1. K2ZrI4Cl2 in C2/m: r2SCAN+rVV10 magnitude of e²qQ/h at the Zr site 39.0 MHz, frequency of the uppermost Zr NQR line 11.7 MHz, iodine electric field gradient (V_zz) 17.9 ×10²¹ V/m², EFG asymmetry parameter η at the I site 0.47, magnitude of e²qQ/h at the I site 297 MHz, frequency of the uppermost I NQR line 85.7 MHz
2. NiCu6Zn12 in R-3: r²SCAN Ni–Zn nearest-neighbor distance 2.50 Å, Cu–Zn nearest-neighbor distance 2.51 Å, Ni–Cu nearest-neighbor distance 2.51 Å
3. Sc2TiNbN4 in P2/m: r²SCAN n(N 2p) per atom summed over filled states 4.2, nitrogen 2p band centre (filled states only, Fermi level at zero) -4.99 eV
4. Hf4C2BiSb in P-6m2: r²SCAN Hf–C nearest-neighbor distance 2.30 Å, Hf–Sb nearest-neighbor distance 2.97 Å, Hf–Bi nearest-neighbor distance 3.10 Å